DD-PBE0 on HSE06 geometries run on magnesia (Fm3̄m, no. 225), scandium substituting for magnesium neighboring a magnesium vacancy (Sc_{Mg}–V_{Mg}), +1 charge state, total spin 1, close to C2v (remark: HSE06, which gave the structure, may spread the hole too far) finished: net spin magnetization summed over all Mg sites = -0.03 electrons, net spin magnetization summed over all O sites = 2.03 electrons, net spin magnetization summed over all Sc sites = 0.00 electrons